Computed values

Al2PAs in R3m (-2.4% biaxial strain in the (10-10) plane) was studied in evGW0@r²SCAN, where its computed smallest direct gap equals 2.948 eV.

Pb2CaNAs in P4/mmm was studied in BEEF-vdW, where its DOS within ~0.2 eV of E_F equals 0.378 states/eV per atom.

Within PBE+U, Co₃Ni₉O₁₆ in P4̄m2 is found to have a cell length a of 5.841 Å and a c-axis lattice parameter of 8.276 Å.

Within GFN1-xTB (tight binding), SnGe₃Si₆ in R3m (remark: without LO-TO splitting) is found to have a maximum zone-center phonon frequency (no LO-TO splitting) of 473 cm^-1.

C₆H₇BrO₃ in P1 was studied in r²SCAN+D3(BJ) (remark: doubtful), where its hole conductivity effective mass (directional harmonic mean) equals 5.536 m_e.

Mo₃Co₃Cu in R3m (pressure: 8 GPa) was studied in PBEsol, where its cell length a equals 2.611 Å, its c-axis lattice parameter equals 44.03 Å, its density equals 10.12 g cm⁻³, its nearest-neighbor distance averaged over all atoms equals 2.517 Å, its distance from molybdenum to the closest atom in its first coordination shell equals 2.517 Å and its maximum first-shell bond length around molybdenum equals 2.904 Å.

Ba₂TiSnO₆ in Fm3̄m (ε_biax = -2.25% in the (001) plane) was studied in rigid-ion Morse (force field), where its E_strain equals 11.09 meV/atom and its mean in-plane stress σ_∥ (positive = tensile) equals -6.146 GPa.

Within PBEsol, Ti₃TaNb₂GeSi₂ in Amm2 is found to have a V/N of 15.7 Å^3/atom.

Within LAK, Pd₂PtHg₂O₈ in C2/m (remark: doubtful) is found to have an electron band mass of 1.14 m_e.

Sr₃Sc₂O₆ in I4/mmm was studied in EV93, where its computed smallest direct gap equals 3.090 eV.

Ti₂SnN in P6₃/mmc was studied in r²SCAN, where its V/N equals 14.5 Å^3/atom.

C₈H₄N₂ in P2₁/c (pressure: 1.5 GPa) was studied in HSE06+D3, where its maximum first-shell bond length around hydrogen equals 1.080 Å and its relative change in volume ΔV/V_0 equals -9.544 %.

MgZnSnAl₂ in I4mm was studied in r²SCAN+SOC, where its formation energy equals 0.06 eV/atom.

Fe2TlSe3 in Cmcm (on the lattice of Fe2TlS3) was studied in r²SCAN, where its DOS within ~0.4 eV of E_F equals 0.661 states/eV per atom.

Within r²SCAN+SOC, In₄AlN₃As₂ in Cm is found to have a DOS within ~0.2 eV of E_F of 0.063 states/eV per atom.

MgSn3O4 in I4mm (+3.6% shear strain between [110] and [001]) was studied in r²SCAN+D3(BJ), where its hole conductivity effective mass (directional harmonic mean) equals 0.931 m_e, its E_strain equals 1.251 meV/atom and its shear stress σ_s equals 0.655 GPa.

Within PBEsol, Cs₂Cu₂Cd₂Se₃S in Cm (+0.75% strain applied along the [100] axis) is found to have a V/N of 28.0 Å^3/atom.

Within PBEsol+SOC, Ta₃Pt in Cmmm (pressure: 8 GPa) is found to have a computed energy band gap of 0.00 eV. Measurements on Ta3Pt (A15, Pm-3n) at ambient pressure find a band gap of 0 eV (a metal, no gap).

Within PET-OMat-S (machine-learned potential), Ca₃CdO in Pm3̄m is found to have a polycrystalline longitudinal sound velocity of 4.667 km/s, a transverse elastic wave velocity in the polycrystal of 2.594 km/s and a Θ_D (elastic) of 299.5 K.

YSc₃Pd₈Cu₄ in Immm (-0.75% strain applied along the [001] axis) was studied in PET-OMat-S (machine-learned potential), where its V/N equals 15.9 Å^3/atom.

Mg6SnSiNF in F-43m (-1.6% uniaxial strain along [111]) was studied in vdW-DF3-opt1, where its V/N equals 16.3 Å^3/atom.

potassium hexaiodotellurate (K₂TeI₆) in R3̄ was studied in r²SCAN+D3(BJ), where its bulk modulus B_0 equals 13 GPa.

Within HSE06, Mg₃In₂P₄ in C2/c (pressure: 6 GPa) is found to have a V/N of 20.6 Å^3/atom.

Ti₂Pt₂InSb in I4̄2d was studied in B1WC, where its computed energy band gap equals 1.58 eV.

Within LDA, D022 NbAl3 in I4/mmm (remark: doubtful: it includes the strain energy of another functional's geometry) is found to have an energy per atom referenced to the Pm3̄m structure of -163.5 meV/atom.

Within DD-RSH-CAM, K₂SF₂Cl₄ in I4/mmm (constrained to the K₂SeF₂Cl₄ lattice) is found to have a computed smallest direct gap of 4.611 eV.

Within r²SCAN, KNaBeGeBr₆ in R3 is found to have a V/N of 33.0 Å^3/atom.

NbPdSi in Pnma (-1% uniaxial strain along [100]) was studied in optB86b-vdW, where its computed energy band gap equals 0.00 eV.

Within mBJ, C₇H₃F₂N in P2₁/m (pressure: 2 GPa) (remark: doubtful) is found to have an electron band mass of 2.87 m_e.

Within LDA, C₂H₂N₆O₄ in P2₁/c (pressure: 4.5 GPa) is found to have a computed smallest direct gap of 2.610 eV.

C7H7NO3Te in P-1 was studied in r²SCAN+D3(BJ), where its formation energy equals -0.12 eV/atom.

Within HSE06, CsGaTe2 in Ama2 (+0.75% shear strain between [100] and [001]) is found to have an electron band mass of 0.74 m_e.